First-principles data

Compound	Symmetry	System	Theory	Remark	Result
LiNbO3-type lithium tantalate	-	bismuth-on-tantalum substitution, Δμi = 0 for all elements, relative to the elemental phases	rev-vdW-DF2 with HSE06 band edges	not checked against measurements	defect formation enthalpy with the Fermi energy at midgap 7.95 eV; favoured charge state with the Fermi energy at the middle of the band gap 0.00 e
diamond cubic Si	Fd-3m	Al on Si's site next to Ga on Si's site, net spin 1 μB at charge -1 and 0 μB at charge -2	DD-r2SCAN	the pair isn't bound at some charges	(-/2-) CTL above the VBM 0.94 eV; (-/2-) CTL below the CBM 0.21 eV
O dangling bond (one Al back-bond) near the a-Al₂O₃/1L-WSe₂ interface	-	1.1 Å into the amorphous Al2O3 from interface 2, total charge 0, reaction: O-H + H′2 → O-H′ + HH′	HISS + transition-state theory with a kT/h prefactor	one path at one site in one model; not checked against measurements	order of magnitude, log10(k/s⁻¹), of the forward rate with zero-point vibrational energy correction at 125 °C -11.1; order of magnitude, log10(k/s⁻¹), of the forward rate with zero-point vibrational energy correction at 400 °C -1.1; log10(k_rev/s⁻¹) with zero-point energy correction at 125 °C -11.1; log10(k_rev/s⁻¹) with zero-point energy correction at 400 °C -1.1
amorphous GeSe	-	reaction Ge-Se + HF → Ge-F + H-Se of one molecule with one Ge-Se bond, at one 2.4 Å bond picked for a low product, with the attacked Ge bonded to 4 Se, and the leaving Se to 2 Ge at an angle of 94° to the bond	r2SCAN+rVV10	this method missed its lab check on reaction energies; a learned potential made the glass	ΔGr (T = 25 °C, pi = 1 bar for every gas) 0.11 eV; ΔGr (T = 400 °C, pi = 1 bar for every gas) 0.64 eV; ΔGr (T = 900 °C, pi = 1 bar for every gas) 1.32 eV
5-atom Ru cluster on α-cristobalite SiO₂(101) at 4.9 Cl nm⁻²	-	best structure from the search, no reaction with the substrate	rev-vdW-DF2	the same calculation in r2SCAN+rVV10 missed its lab check; rests on an intact structure that is metastable against reacting with the surface; the heaped form may be barely stable, or a saddle	formation energy per atom with respect to bulk metal 3.30 eV; Eb = (E_slab + n E_atom − E_cluster/slab)/n 3.86 eV; reaction energy for dissociation into adsorbed fragments of 3 and 2 atoms 6.19 eV
C (carbon)	#227	yttrium at a substitutional site, charge 0, spin 1/2, about Cs symmetry, nucleus: Y with 12 C at 1.94 to 2.65 Å, part of the defect, 1.94 Å from the atom with the most spin	hybrid DFT (HSE06)	hardly checked against measurements for such a metal; the orbital term is left out, and may be large; the isotropic part lacks core polarization	⁸⁹Y Fermi contact coupling a_iso 10.4 MHz; ⁸⁹Y dipolar hyperfine coupling constant T (A∥ = A_iso + 2T) -22.6 MHz
Si-terminated tetragonal MoSi₂(112) with one Mo atom 5.0 Å below the surface replaced by Nb	-	-	BEEF-vdW on rescaled rev-vdW-DF2 geometries	the same calculation in rev-vdW-DF2 missed its lab check on pure metals	Nb-for-Mo substitution energy vs. solid niobium and molybdenum 0.30 eV
wz-Al₀.₆₇Sc₀.₃₃N:Ca,Ti with 8.33% Ca and 8.33% Ti as percentages of all cation sites	-	zero pressure, one Al₂₄Sc₁₆Ti₄Ca₄N₄₈ SQS, single-domain state	DFT (r2SCAN)	not checked against measurements	elastic constant C11 269 GPa; elastic constant C12 147 GPa; elastic constant C13 127 GPa; elastic constant C33 165 GPa; elastic constant C44 95 GPa
5-atom Pd cluster on θ-TaN(0001) with a full layer of NH in the sites of the next N	-	best structure from the search, no reaction with the substrate	RPBE	the same calculation in r2SCAN+rVV10 missed its lab check; a lower flat form between the capping groups may have been missed; rests on an intact structure that is metastable against reacting with the surface; a cluster changed between flat and heaped in this method; an idealized termination	reaction energy for dissociation into adsorbed fragments of 3 and 2 atoms 2.47 eV
Se-doped InN (P63mc, 6.25% of N sites substituted, 2.0×10²¹ cm⁻³)	-	periodic dopants in charge state q = 0, undoped lattice parameters from r2SCAN, w/o SOC	HSE06 on r2SCAN geometries	not checked against measurements	Fermi level relative to the conduction band minimum of the undoped host at the same electron concentration with a jellium background 2.175 eV
HfC	Fm-3m	Ru migration by the vacancy mechanism, on Hf's site, paired with a vacancy of Hf	RPBE on r2SCAN geometries	not checked against measurements; a lower path may be missing; activation energies built on it missed their lab check	barrier to long-range 3D migration 4.29 eV; highest transition-state energy among the impurity hops, referenced to the ground-state impurity–vacancy complex 3.49 eV
iron-doped 2H-MoSe₂ (P63/mmc) at a doping level of 6.7×10²⁰ atoms/cm³ (4.17% Mo-site substitution)	-	bulk, neutral dopants in a periodic supercell, pristine r2SCAN+rVV10 lattice constants, C2v site symmetry, SOC neglected	r2SCAN on r2SCAN+rVV10 geometries	not checked against measurements; another form is close in energy, and other methods may prefer it	energy of the lowest majority-spin VBM-derived level relative to the undoped VBM -0.292 eV; spectral weight carried by the lowest level split from the top of the valence band, for majority spin 31 %; change in energy with doping of the next-to-lowest level split from the top of the valence band, for majority spin 0.069 eV; spectral weight of the second-lowest-energy component of the split valence band maximum in the majority-spin channel 62 %
MoP (molybdenum phosphide)	#187	V_Mo–Cl complex	r2SCAN+rVV10 on rescaled r2SCAN geometries	not checked against measurements	log10 of the vacancy concentration per host atom required to trap 50% of the Cl at 100 °C -50.9; log10 of the vacancy concentration per host atom required to trap 50% of the Cl at 400 °C -28.7; log10 of the vacancy concentration per host atom required to trap 50% of the Cl at 800 °C -18.4
the third transition state in the aqueous cleavage of the Si-N bond of Si(NH2)3-N(CH3)SiH3 (a cluster model of SiCN) by water	-	3 further explicit waters, in pure water, associative path; at this point: Si-O forms	ωB97M-V/SMD//B3LYP-D4	-	WBI of the Si–N bond to the leaving group 0.67; intrinsic atomic orbital (IAO) charge on the Si center 1.71 e; leaving N atom charge (IAO) -1.02 e; WBI of the forming Si–O bond 0.18
reaction Al(EtCp)Cl* → Al(EtCp)* + Cl* on Al-terminated Ni2Al3(10-11)	-	-	RPBE//rev-vdW-DF2	the top lies below the separated reactants or products	transition-state energy relative to the adsorbed reactant -0.13 eV
gas-phase reaction TiCp(OMe)3 → Ti(OMe)3 + Cp	-	-	ωB97M-V//PBE0-D3(BJ)	not checked against measurements; unsure, as CCSD(T) disagrees	reaction Gibbs energy, ΔrG, at T = 700 K and p = 1 bar 126 kJ mol⁻¹
ZB ZnS containing 50% cadmium (cation basis)	-	zero pressure, one Zn₂₄Cd₂₄S₄₈ SQS	r2SCAN+rVV10	-	effective CN of Zn 4.0; average bond length of Zn 2.342 Å; effective CN of Cd 4.0; average bond length of Cd 2.519 Å; effective CN of S 3.8; average bond length of S 2.414 Å
the reaction Ru(C2H5)Cp(CO)2* → Ru(cyclo[CCHCHCHCH])(C2H5)(CO)2* + H* on Ru(0001) precovered with 3.1 C2H5 per nm²	-	1.59 nm² cell	harmonic transition-state theory on rev-vdW-DF2	this method missed its lab check on clean surfaces' barriers; any barrier to entering the layer is left out; may be too fast, as any rise to the separated fragments isn't counted	log10 of the reactive sticking coefficient at 300 °C, neglecting site blocking by the layer 0.0
Al(dmap) adsorbed on Al/Ni-terminated NiAl(110) precovered with 3.2 Al(CH3) per nm²	-	0.94 nm² cell, dmap: 1-dimethylamino-2-propoxide	optB88-vdW//rev-vdW-DF2	the same calculation in rev-vdW-DF2 missed its lab check on clean surfaces	ΔEf (vs. Al(s), CH₄(g), H₂O(g), NH₃(g), H₂(g)) 1.52 eV; ΔE_ads relative to the clean surface (positive = weaker adsorption) -0.17 eV
monoclinic HfO2	P21/c	interstitial Ni, net spin 0 μB at charge +2 and 1 μB at charge +1	DD-r2SCAN	a lower electronic state was found; such barriers missed their lab check, and real ones can be far lower	classical electron capture barrier at charge +2 from the configuration coordinate diagram 0.86 eV; Marcus-theory energy barrier to electron capture, initial charge +2 0.79 eV
amorphous In-Ga-Zn oxide (In:Ga:Zn = 1:2:1)	-	O atom (bonded to 2 Ga and 1 Zn at 1.84 to 2.33 Å), defect-free, quenched sample 7	HSE06 on r2SCAN geometries	such values missed their lab check; a learned potential made the glass	electric quadrupole coupling constant C_Q of the O-17 nucleus 5.23 MHz
the reaction Rh(acac)3* → Rh(CH3C(O)CHC(CH2)O)(acac)2* + H* on Rh(211) precovered with 10.1 H per nm²	-	1.78 nm² cell, acac: acetylacetonate	harmonic transition-state theory on rev-vdW-DF2	this method missed its lab check on clean surfaces' barriers; any barrier to entering the layer is left out; may be too fast, as any rise to the separated fragments isn't counted	log10 of the reactive sticking coefficient at 300 °C, neglecting site blocking by the layer 0.0
TiSi₂ (titanium disilicide)	#63	V_Si–I complex, lowest-energy V_Si site, I coordination: 4 Ti + 8 Si, incl. E_f(V_Si), μ_I from HI with H₂ released, μ_Si from pure Si	PBEsol on rescaled r2SCAN geometries	not checked against measurements	heat of solution without zero-point correction 3.94 eV; zero-point-corrected dissolution energy (zero-point term from r²SCAN) 3.96 eV
polar orthorhombic (Pca21) Hf0.5Zr0.5O2 with Ca on 6.25% of the cation sites and compensating vacancies on 3.12% of the O sites	-	(001) film at 0% biaxial strain, one quasi-random Hf15Zr15Ca2O62 cell, uniform polarization reversal with the polar and spacer layers swapping roles	DFT (r2SCAN)	not checked against measurements	energy barrier for polarization reversal 56.6 meV per formula unit; relative energy of the reversed state (initial state = 0, dopants not redistributed) 42.3 meV per formula unit; ½ΔP on switching, c-axis component 42.8 μC/cm²
V_N–2F complex near the Si₂N₂O/Si(001) interface	-	Si side of interface 1, d = 0.2 Å	DFT (r2SCAN)	one site in one model; the defect moves or rebonds away from this site; not checked against measurements	total detachment energy of 2 F to free atoms at unchanged charge state +1 10.92 eV; binding energy relative to 2 free F atoms (positive if bound), Fermi level at the VBM of Si 10.95 eV
Mo (molybdenum)	#229	free-standing (110) slab, 2.9 nm thick,, 13 atomic layers thick, top surface covered by an ordered fluorine overlayer at 7.1 atoms nm⁻², T = 300 K, current ∥ [11̄1̄]	PBEsol on rescaled r2SCAN geometries	not checked against measurements	G_ball/W (ΔEF = -0.2 eV) 40.1 G₀/nm; G_ball/W (ΔEF = -0.1 eV) 40.5 G₀/nm; G_ball/W (ΔEF = +0.1 eV) 42.2 G₀/nm; G_ball/W (ΔEF = +0.2 eV) 45.3 G₀/nm
a-Al₂O₃ surface, no adsorbates	-	ligand transfer O* + MoF6 → O-MoF5* + F*, which hands F to a top Al atom (originally bonded to 3 O), lateral cell area of 1.11 nm²	rev-vdW-DF2//r2SCAN+rVV10	not checked against measurements; a halogen has also taken the site of a surface O; one patch of a glass that a learned potential made	reaction energy from the separated reactants to the product, at the best site found -2.38 eV
sinoite (disilicon dinitride oxide)	-	boron-on-silicon substitution, overall spin moment 1 μB when the defect charge is 0, 0 μB when it is -1	DFT (r2SCAN)	from an extrapolated curve; such barriers missed their lab check, and real ones can be far lower	classical activation energy for hole capture at charge -1, from the CC diagram 0.02 eV; Marcus barrier for hole capture in charge state -1 0.00 eV
cubic Y2O3	Ia-3	Si on Y's site, charge 0, spin 1/2, on the Y site with 6 O at a mean 2.28 Å, about C1 symmetry, nucleus: Y with 6 O at 2.22 to 2.75 Å, 3.9 Å from the atom with the most spin	hybrid DFT (HSE06)	hardly checked against measurements for such a metal; this charge is never the stable one; the orbital term is left out, and may be large; the isotropic part lacks core polarization	⁸⁹Y hyperfine A-tensor eigenvalue of smallest magnitude -61.8 MHz; intermediate-magnitude principal value of the ⁸⁹Y hyperfine tensor -63.6 MHz; largest-magnitude principal value of the ⁸⁹Y hyperfine tensor -78.2 MHz
α-gallium(III) oxide	#167	antimony-on-gallium substitution, charge state +2	HSE06 (partly with r2SCAN force constants) + T-matrix	not checked against measurements; the defect's scattering is probably a little low; a charged defect's resonance can depend on the cell's size	first (lowest) phonon-scattering resonance frequency, from phase shifts, whether sharp or broad 4.1 THz
OH⁻-mediated cleavage of the Si–N bond in the Si-rich SiN_x cluster Si(SiH₃)₂(NH₂)–NHSiH₃ in aqueous solution	-	plus 3 explicit H2O, etchant conc. 1 M, proceeding associatively	PBE0-D3(BJ)/SMD//B3LYP-D4	this method missed its lab check; in ωB97M-V/SMD it lies below a neighboring minimum, so is no barrier from that side	fourth transition-state free energy with respect to infinitely separated reactants (hydrogen transfer, 25 °C) 40.1 kJ mol⁻¹
AlN(10-10), with one NH2 on each top Al and one H on each top N	-	band of the rock of NH2 bonded to Hf (2 modes per cell) at the reacting site after the step N-H* + N-Hf(NH2)3* → (N)2Hf(NH2)2* + NH3 (earlier: HfCl4 binds at N-H and loses Cl as HCl, then NH3 replaces the grafted group's Cl with NH2, releasing HCl (three times)), 0.9 nm² cell	r2SCAN+rVV10	the product may have lower forms; less sure, as it couples to atoms that were held	relative contribution of the named vibration to the band 32 %